Crystal & Space group & Case & Functional & Remark & Result \\
\hline
the aqueous conversion of [SiO2F(OH)]²⁻ (tetrahedral, singlet) to [SiF(OH)5]²⁻ (octahedral, singlet) & - & balanced by liquid water & ωB97M-V/SMD//B3LYP-D4 with no outer waters & not checked against measurements & standard Gibbs energy change at 25 °C 26.3 kJ/mol \\
wz-AlN with B on 16.7% of all cation sites, added plane by plane to adjacent (0001) layers & - & unstrained Al40B8N48 supercell & DFT (PBEsol) & not checked against measurements & lattice constant a 3.085 Å; lattice constant c 4.829 Å \\
hexafluoroacetylacetone (enol) adsorbed on amorphous HfO2 with 6.7 OH per nm² & - & coverage 0.84 per nm², reacted: split into C5HO2F6 (on Hf) and H (on O), 1 O-H bond opened & r2SCAN+rVV10 & not checked against measurements; one small patch, and a learned potential made the glass; other products may be lower & reactive adsorption energy from the gas (negative if exothermic) -1.82 eV \\
isolated neutral Fe–Pd atom pair & - & lowest state found, positive when the dipole vector (− to +) points toward Pd & scalar-relativistic r2SCAN & - & dipole moment (1.3 Å apart) -0.05 D; dipole moment (1.4 Å apart) -0.46 D; dipole moment (1.5 Å apart) -0.56 D; dipole moment (1.6 Å apart) -0.40 D; dipole moment (1.8 Å apart) -0.28 D; dipole moment (2 Å apart) -0.32 D \\
NHNH/β-Mo2N(001) (mixed Mo/N termination) & - & - & r2SCAN+rVV10//rev-vdW-DF2 & the same calculation in rev-vdW-DF2 missed its lab check on binding energies & harmonic free energy of adsorption at 10 Pa (200 °C) -2.47 eV; harmonic free energy of adsorption at 10 Pa (300 °C) -2.20 eV; harmonic free energy of adsorption at 10 Pa (400 °C) -1.94 eV \\
Si & - & interstitial Cr (Cr_i), charge state +1, 5 unpaired electrons, free-carrier scattering neglected, defect concentration 1 × 10²⁰ cm⁻³ & r2SCAN + T-matrix and Boltzmann transport & this method missed its lab check on dopants that give free carriers; leaves out scattering by the defect's spin or reorientation & reduction of the lattice thermal conductivity at 300 K 47 %; added thermal resistivity at 300 K 5.5 m K/kW \\
CHCC on the Si/Ti-terminated (0001) surface of Ti5Si3 & - & - & rev-vdW-DF2 & the program warned about an electronic state & shortest bond from adsorbate C to surface Si 1.83 Å; shortest bond from adsorbate C to surface Ti 2.09 Å; longest C-C bond length within the adsorbate 1.45 Å; C-H bond length within the adsorbate 1.10 Å \\
otherwise H-terminated 4H-SiC(000-1) & - & reaction H(g) + SiH2Cl* → SiH2* + HCl(g) (abstraction by a radical) at a surface C atom, with H bound to one C next to the site, in a cell of 0.98 nm² & transition-state theory on rev-vdW-DF2//r2SCAN+rVV10 & r2SCAN+rVV10 missed its lab check on barriers & log10 of the rate of crossing the barrier in s⁻¹ (from the gas at 1 Torr, per free site, 1100 °C) 4.5; log10 of the rate of crossing the barrier in s⁻¹ (from the gas at 1 Torr, per free site, 1350 °C) 4.7; log10 of the rate of crossing the barrier in s⁻¹ (from the gas at 1 Torr, per free site, 1600 °C) 4.8 \\
TiN(100) (clean surface) & - & reaction [C5H9O2]* + Ru(tmm)(CO)3 → [C5H9O2]Ru(tmm)(CO)2* + CO (Ru(tmm)(CO)3 = tricarbonyl(trimethylenemethane)ruthenium) at a full inhibitor layer of pivalic acid (bound by tBuCOOH → C5H9O2* + ½ H2; 3.9 per nm²), cell footprint 1.78 nm² & optB88-vdW//r2SCAN+rVV10 & not checked against measurements; from a constrained structure, not a true saddle; the reference layer relaxed to a lower form & transition-state energy (relative to the separated reactants) 8.59 eV \\
gaseous Mo(PhEt)(CO) & - & name: carbonyl(ethylbenzene)molybdenum & ωB97X-D3(BJ) & - & zero-point energy 4.560 eV \\
perovskite-phase SrTiO3 with Ce occupying 1 of the Ti sites in 8 formula units & - & stress-free, space group R3, pseudocubic axes a ≤ b ≤ c & PBEsol on r2SCAN+rVV10 geometries & this method missed its lab check & optical permittivity along a 5.62; optical permittivity along b 5.62; optical permittivity along c 5.62 \\
amorphous Si3N4 with 4.3 NH2 and 4.3 NH per 100 Å² of surface & - & reaction N-H* + BCl3 → N-BCl2* + HCl, cell footprint 1.16 nm² & optB88-vdW//r2SCAN+rVV10 & r2SCAN+rVV10 missed its lab check on barriers; includes a surface proton's move; its edge-sharing tetrahedra may be unusually reactive; one patch of a glass that a learned potential made; the slab has a lower form & activation barrier (from the adsorbed state) 0.58 eV \\
the gas-phase reaction SiH3N(C(CH3)(NCH3))(CH3) → SiHN(C(CH3)(NCH3))(CH3) + H2 & - & - & rev-vdW-DF2//PBE0-D3(BJ) & not checked against measurements & reaction enthalpy at 298 K 93.6 kJ/mol \\
gaseous phosphorus trichloride (PCl3) & - & P atom (bonded to 3 Cl), one molecule in free space & r2SCAN+rVV10 & - & bond length P-Cl 2.06 Å \\
bare Ru(0001) surface & - & reaction HfCp2Cl2 → C10H9Cl2Hf* + H* (by C-H scission; HfCp2Cl2 = dichlorobis(cyclopentadienyl)hafnium) at a full inhibitor layer of acetic acid (bound by AcOH → C2H3O2* + ½ H2; 7.6 per nm²), less one molecule per cell,, cell footprint 1.57 nm² & r2SCAN+rVV10 & - & reacting C-H distance at the transition state 1.69 Å; reacting H-Ru distance at the transition state 1.63 Å; reacting C-Ru distance at the transition state 2.12 Å \\
gaseous bis(1-dimethylamino-2-methyl-2-propoxo)germanium (Ge(dmamp)2) & - & C atom (bonded to O and 3 C; C-O 1.41 Å, C-C 1.53 to 1.54 Å), isolated molecule & r2SCAN on r2SCAN+rVV10 geometries & - & Bader charge of C (ground state) 0.63 e; Bader charge of C (with the core hole, counting its charge) -0.46 e \\
Al3Ti & I4/mmm & interstitial N, D022 structure & RPBE + defect scattering theory & not checked against measurements & residual resistivity in the dilute limit (averaged over directions) 8.84 μΩ cm per at.% \\
a-InGaZnO4 & - & Zn atom (bonded to 5 O; 2.34 Å from the defect) at interstitial H (charge -1; as a hydroxyl; nearest metals Zn at 2.3 Å, Ga at 2.5 Å, Zn at 2.8 Å, Ga at 2.9 Å and Ga at 3.2 Å) & r2SCAN meta-GGA & such values missed their lab check; a learned potential made the glass; it may ionize in a larger cell; metals trap two of the electrons, and in HSE06 such forms are almost never as stable as charge +1; includes a lasting rearrangement of the glass & quadrupole coupling C_Q of ⁶⁷Zn -21.3 MHz; field-gradient asymmetry η 0.79 \\
cyclo[CH2CH2CH2CH2CH2]* on Si-terminated IrSi(011) (lattice axes b < a < c) & - & - & rev-vdW-DF2 & this method missed its lab check on binding energies & harmonic free energy of adsorption at 10 Pa (200 °C) 0.66 eV; harmonic free energy of adsorption at 10 Pa (300 °C) 0.90 eV; harmonic free energy of adsorption at 10 Pa (400 °C) 1.13 eV \\
wurtzite GaN with Mg on 8.33% of the cation sites and Sn on 8.33% of the cation sites & - & stress-free, one quasi-random Ga40Mg4Sn4N48 cell & DFT-LDA & not checked against measurements & static permittivity perpendicular to c (at fixed strain) 10.15; static permittivity along c (at fixed strain) 11.44 \\
the 180° domain wall on (10-10) in wurtzite AlN & - & the zigzag inversion boundary IDB*, at +1% biaxial strain across the polar axis & r2SCAN+rVV10 & not checked against measurements & wall energy 244.4 mJ/m²; barrier for the whole wall to move one step 482.1 mJ/m²; field that removes the barrier for the whole wall to move at 0 K 26 MV/cm; change in polarization across the wall 260.3 μC/cm² \\
amorphous multicomponent oxide with In, Ga and Zn cations in a mole ratio of 1:2:1 & - & O atom (bonded to 1 In, 1 Ga and 1 Zn; 3.20 Å from the defect) at an O vacancy (charge 0; the missing O was bonded to 3 In; nearest metals In at 1.8 Å, In at 2.0 Å, In at 2.6 Å, Ga at 3.4 Å and Ga at 4.0 Å) & r2SCAN meta-GGA & such values missed their lab check; a learned potential made the glass; includes a lasting rearrangement of the glass & quadrupole coupling C_Q of ¹⁷O 5.19 MHz; field-gradient asymmetry η 0.81 \\
pre-reaction complex of the gas-phase ligand exchange MoF6 + Al(CH3)3 → Mo(CH3)F5 + Al(CH3)2F & - & spin-zero state & ωB97X-D3(BJ) & - & entropy at 298 K and 1 bar relative to the separated reactants -134.5 J/(mol K); total Hirshfeld charge on the first reactant's atoms 0.19 e \\
amorphous multicomponent oxide with In, Ga and Zn cations in a mole ratio of 3:1:1 & - & O atom (bonded to 2 In and 2 Zn at 1.88 to 2.25 Å), quenched sample no. 3, free of defects & r2SCAN meta-GGA & such values missed their lab check; a learned potential made the glass & quadrupole coupling C_Q of ¹⁷O -2.31 MHz; field-gradient asymmetry η 0.20 \\